Computed values

With r2SCAN+rVV10, we obtain for one Kr atom in SiO2 (amorphous, Si:OH = 6:1, model formula Si36O75H6) (remark: not checked against measurements; the glass is a bond-switching model) a barrier to permeation (highest point of the easiest path through the glass, relative to the free gas, median over 5 cells) of 1.34 eV, a barrier to permeation with zero-point energy (highest point of the easiest path through the glass, relative to the free gas, median over 5 cells) of 1.35 eV, a barrier to diffusion (highest point of the easiest path through the glass, relative to the lowest site, median over 5 cells) of 1.67 eV and a barrier to diffusion with zero-point energy (highest point of the easiest path through the glass, relative to the lowest site, median over 5 cells) of 1.68 eV.

With a collision-limit estimate on CCSD(T)//PBE0-D3(BJ), we obtain for the gas-phase reaction TeCl(NHtBu) → TeCl + NHtBu (remark: not checked against measurements; spin-orbit coupling is treated only roughly) a log10 of an upper bound on the high-pressure rate constant in s⁻¹ (200 °C) of -6.1, a log10 of an upper bound on the high-pressure rate constant in s⁻¹ (300 °C) of -1.8 and a log10 of an upper bound on the high-pressure rate constant in s⁻¹ (400 °C) of 1.2.

With r2SCAN+rVV10, we obtain for the reaction [C2H3O2]* + Hf(MeCp)2Me(OMe) → Me* + [C2H3O2]Hf(MeCp)2(OMe) (Hf(MeCp)2Me(OMe) = methoxo(methyl)bis(methylcyclopentadienyl)hafnium) at a full inhibitor layer of acetic acid (bound by AcOH + OH* → C2H3O2* + H2O; 3.4 per nm²), less one molecule per cell, on amorphous SiO2 with 4.1 OH per nm² (1.45 nm² cell) (remark: an unconfirmed saddle; one patch of a glass that a learned potential made; the slab has a lower form) a Bader charge of the reacting Si atom at the transition state of 3.29 e, a Bader charge of the reacting O atom at the transition state of -1.45 e, a Bader charge of the reacting Hf atom at the transition state of 2.37 e and a Bader charge of the reacting C atom at the transition state of -0.56 e.

Calculations on dissociative electron ionisation of isolated SiH(NCO) (products: SiH, NCO⁺, 2 e⁻) with r2SCAN-D4//ωB97X-D3(BJ) (remark: not checked against measurements) yield a thermochemical threshold energy at 0 K of 16.34 eV.

Calculations on the reaction [C2H3O2]* + MoCl5 → Cl* + [C2H3O2]MoCl4* at a full inhibitor layer of acetic acid (bound by AcOH → C2H3O2* + ½ H2; 7.4 per nm²) on bare W(110) (1.48 nm² cell, gas at 10 Pa) with transition-state theory on rev-vdW-DF2//r2SCAN+rVV10 (remark: not checked against measurements; each molecule is taken to wait as the bound ion; with estimated vibrations) yield a log10 of the reverse rate constant in s⁻¹ (400 °C) of -0.8.

With LAK on r2SCAN geometries, we obtain for an In atom (with a share of the trapped electrons; neighbours O at 2.22, 2.23 and 2.26 Å; H at 1.82 Å; nearest metal In at 2.84 Å; 1.82 Å from the defect) at an O vacancy holding one H (charge -1; as H on metal; the missing O was bonded to 4 In; nearest metals In at 1.9 Å, In at 2.0 Å, In at 2.5 Å, In at 2.7 Å and Ga at 3.6 Å) in low-density amorphous structure of InGaZnO4 at 5.53 grams per cubic centimetre (remark: such values missed their lab check, which had only other elements; a learned potential made the glass; metals trap two of the electrons, and in HSE06 such forms are almost never as stable as charge +1; includes a lasting rearrangement of the glass) a quadrupole coupling C_Q of ¹¹⁵In of -337 MHz and a field-gradient asymmetry η of 0.31.

Calculations on Mo(110) with adsorbed Si2Cl6 and no other surface species or termination layer (associative (non-dissociative) adsorption at 0.89 nm⁻²) with vdW-DF2 (remark: the same calculation in r2SCAN+rVV10 missed its lab check; at best metastable, as a reacted form is lower in r2SCAN+rVV10) yield an adsorption energy (negative if bound) of -0.49 eV.

With r2SCAN+rVV10, we obtain for wurtzite GaN with Mg on 4.17% of the cation sites and Zr on 4.17% of the cation sites (stress-free, one quasi-random Ga44Mg2Zr2N48 cell, uniform polarization reversal through the layered hexagonal structure) (remark: this method missed its lab check; real films switch at far lower fields) an intrinsic coercive field from the path's steepest slope (forward) of 36.1 MV/cm and an intrinsic coercive field from the path's steepest slope (backward) of 35.2 MV/cm.

Calculations on a free-standing (111) film of 5 cation layers cut from polar orthorhombic (Pca21) ZrO2 (polar axis c, with 4 HF taken up on each face per 46 Å² cell) with r2SCAN on r2SCAN+rVV10 geometries (remark: not checked against measurements) yield an energy of the crystal that it was cut from relative to the bulk monoclinic (P21/c) phase of 50.0 meV per cation.

With DD-PBE0 on HSE06 geometries, we obtain for interstitial Al in diamond cubic silicon (charge +2, spin 1/2, about Td symmetry, nucleus: Si with 4 Si at 2.35 to 2.36 Å, 4.73 Å from the atom with the most spin, mean of 4 alike) (remark: the isotropic part lacks core polarization) an isotropic ²⁹Si hyperfine coupling a of -11.5 MHz and an axial ²⁹Si hyperfine coupling b (A∥ = a + 2b) of -0.20 MHz.

With HSE06 on r2SCAN geometries, we obtain for an O atom (bonded to 2 In and 1 Ga; 3.22 Å from the defect) at an O vacancy (charge 0; the missing O was bonded to 2 In and 1 Ga; nearest metals In at 1.6 Å, In at 1.8 Å, Ga at 2.2 Å, Ga at 3.6 Å and Ga at 3.7 Å) in amorphous In-Ga-O with In:Ga = 1:1 (remark: such values missed their lab check; a learned potential made the glass) a quadrupole coupling C_Q of ¹⁷O of 5.10 MHz.

With hybrid DFT (HSE06), we obtain for Ti on Hf's site in monoclinic HfO2 (space group P21/c) (charge -2, spin 1, about C1 symmetry, nucleus: Ti with 7 O at 2.14 to 2.34 Å, part of the defect and with the most spin) (remark: transition-metal guests' couplings missed their lab check; much of the isotropic part may be the PAW potential's error; the orbital term is left out, and may be large) a principal ⁴⁷Ti hyperfine value (smallest in size) of 34.7 MHz, a principal ⁴⁷Ti hyperfine value (middle in size) of 41.1 MHz, a principal ⁴⁷Ti hyperfine value (largest in size) of 46.0 MHz and a core-polarization part of the isotropic ⁴⁷Ti hyperfine coupling of 49.8 MHz.

With HSE06 on r2SCAN geometries, we obtain for a Zn atom (bonded to 4 O; 3.47 Å from the defect) at an O vacancy holding one H (charge +1; as H on metal; the missing O was bonded to 1 In, 1 Ga and 2 Zn; nearest metals Zn at 1.9 Å, Ga at 1.9 Å, In at 2.2 Å, Zn at 2.4 Å and In at 3.4 Å) in amorphous In-Ga-Zn oxide (In:Ga:Zn = 1:1:2) (remark: such values missed their lab check; a learned potential made the glass) a quadrupole coupling C_Q of ⁶⁷Zn of 27.8 MHz.

Calculations on a C dangling bond (backed by three Si) near the interface of SiO2 on the polar faces of 4H-SiC (model 2) (1.0 Å into the 4H-SiC from interface 2, the C face, (000-1), of 4H-SiC against SiO2) with hybrid DFT (HSE06) (remark: one site in one model) yield a net spin moment (charge state 0) of 1 μB, a length of the C atom's shortest bond, to Si (charge state 0) of 1.843 Å, an intrinsic atomic orbital (IAO) charge of the C atom (charge state 0) of -0.84 e and a largest Hirshfeld spin of one atom, on C (charge state 0) of 0.59 μB.

Calculations on the gas-phase dissociation SiEt(OMe) → SiEt + OCH3 with B2GP-PLYP-D3(BJ)//ωB97X-D3(BJ) (remark: not checked against measurements) yield a bond dissociation energy at 0 K of 4.68 eV.

Calculations on Br on O's site in α-Al2O3 (space group R-3c) with r2SCAN with HSE06 band edges (remark: an unsure finite-size correction; the carriers may be the host's own; a charge may not be stable; the host's gap may be too narrow; this method missed its lab check) yield a transition level above valence band (+3/+2) of 0.47 eV and a transition level below conduction band (+3/+2) of 7.64 eV.